Simulation summary

rev-vdW-DF2 gives GeBi2Sb2Te7 (space group P-3m1, trigonal) (remark: doubtful: the gap is so narrow that the bands may be inverted) an electron effective mass of 0.10 m₀.
r2SCAN+D3(BJ) gives C14H12N2O4 (space group P-1, triclinic) (remark: doubtful) an electron effective mass of 3.08 m₀.
SCAN gives Hf4ZrS9Se (space group P3m1, trigonal) an electron effective mass of 0.76 m₀.
r²SCAN gives barium lutetium lithium telluride (BaLuLiTe3) (space group P2_1/m, monoclinic) an electron effective mass of 0.39 m₀.
mBJ predicts that strontium niobium oxide (SrNb2O6) (space group P-31m, trigonal) (remark: doubtful) has an electron effective mass of 5.01 m₀.
PBEsol+D3(BJ)-ATM gives orthorhombic BaTiO3 an electron effective mass of 0.63 m₀. Experiment gives BaTiO3 (phase not stated) an electron mass of 10 m_e (smallest effective mass, slightly oxygen-deficient).
r²SCAN gives PbCdSTe (space group R3m, rhombohedral) an electron effective mass of 0.38 m₀.
BLYP gives Ti2RuNiBi2 intermetallic (space group I-42d, tetragonal) (on the lattice of Ti2RuNiSb2) an electron effective mass of 0.93 m₀.
GGA-PBEsol predicts that magnesium phosphide (MgP2) (space group Cmce, orthorhombic) has an electron effective mass of 0.16 m₀.
rVV10 predicts that C4H4O2 (space group P-1, triclinic) (at 1 GPa) has an electron effective mass of 3.00 m₀.
r2SCAN+rVV10 gives Ge4SeTe3 (space group Pm, monoclinic) (-0.8% uniaxial strain along [100]) (remark: doubtful: the cells may differ in a second way, such as a distortion that only some of them made, so their differences needn't come from the stated change) an electron effective mass of 0.15 m₀.
r²SCAN gives indium gallium tungsten oxide (InGaWO6) (space group P-31c, trigonal) an electron effective mass of 1.43 m₀.
MS-B86bl gives Mg2CuAs2O8 (space group P-1, triclinic) (remark: doubtful) an electron effective mass of 5.91 m₀.
rev-vdW-DF2 gives CO2-III (space group Cmce) an electron effective mass of 0.73 m₀.
r²SCAN gives CdIn4P4S (space group R3m, rhombohedral) (+2% biaxial strain in the (0001) plane) an electron effective mass of 0.07 m₀.
TM gives gamma-TeO2 an electron effective mass of 0.74 m₀.